Computed values

Crystal, Case, Functional, Remark, ¹⁷O quadrupole coupling C_Q (eQV_zz/h) [MHz], Quadrupolar asymmetry
low-density amorphous InGaZnO₄ (5.53 g/cm³), "O atom (bonded to 2 In and 2 Zn; 2.70 Å from the defect) at interstitial H (charge +1; as a hydroxyl; nearest metals In at 2.6 Å, In at 2.6 Å, Ga at 2.8 Å, Zn at 3.1 Å and In at 3.1 Å)", r²SCAN, such values missed their lab check; a learned potential made the glass; includes a lasting rearrangement of the glass, 2.47, 0.79